{"compound": "AlN", "system": "complex formed by aluminum-site lithium and aluminum-site boron, charge 0, spin 1, about C1 symmetry, nucleus: Al with 4 N at 1.87 to 1.91 Å, 4.73 Å from the atom with the most spin", "method": "r2SCAN on HSE06 geometries", "²⁷Al nuclear quadrupole coupling constant (NQCC) [MHz]": 4.84, "net spin within the atom's Voronoi cell [electrons]": -0.004}
{"compound": "α-Al2O3", "system": "complex formed by aluminum-site zirconium and aluminum-site lanthanum, charge +2, spin 1/2, about C1 symmetry, nucleus: Al with 6 O at 1.77 to 2.24 Å, 2.24 Å from the atom with the most spin", "method": "PBEsol on HSE06 geometries", "²⁷Al nuclear quadrupole coupling constant (NQCC) [MHz]": -8.10, "net spin within the atom's Voronoi cell [electrons]": -0.002}